{"formula": "strontium rhodium boride (Sr2Rh5B4)", "sg": "Fmmm", "xc": "r²SCAN", "energy of the highest-frequency phonon mode [meV]": 83}
{"formula": "Y2Ni2In intermetallic", "sg": "Cmmm", "xc": "r²SCAN", "energy of the highest-frequency phonon mode [meV]": 27}
{"formula": "γ-CuTi", "sg": "P4/nmm", "xc": "r²SCAN", "energy of the highest-frequency phonon mode [meV]": 40}
{"formula": "Zr4SiN2", "sg": "Cmcm", "xc": "r²SCAN", "energy of the highest-frequency phonon mode [meV]": 66}
{"formula": "ytterbium palladium hydride (YbPdH3)", "sg": "Pm-3m", "xc": "PBEsol + SOC", "energy of the highest-frequency phonon mode [meV]": 180}
{"formula": "Y2AsS", "sg": "R-3m", "xc": "r²SCAN", "energy of the highest-frequency phonon mode [meV]": 33}
{"formula": "yttrium germanide (Y5Ge4)", "sg": "Cmce", "xc": "r²SCAN", "energy of the highest-frequency phonon mode [meV]": 24}
{"formula": "Ga4As3P", "sg": "P-43m", "case": "n-type carriers", "xc": "PBEsol on HSE06 bands", "energy of the highest-frequency phonon mode [meV]": 43}
{"formula": "Nb10Ge7", "sg": "P-31m", "xc": "r²SCAN", "energy of the highest-frequency phonon mode [meV]": 39}
{"formula": "D022 TaPd3", "sg": "I4/mmm", "xc": "r²SCAN", "energy of the highest-frequency phonon mode [meV]": 29}
{"formula": "PdGa intermetallic", "sg": "P2_13", "xc": "r²SCAN", "energy of the highest-frequency phonon mode [meV]": 29}
{"formula": "lanthanum iridium boride (LaIr3B2)", "sg": "P6/mmm", "xc": "r²SCAN", "energy of the highest-frequency phonon mode [meV]": 85}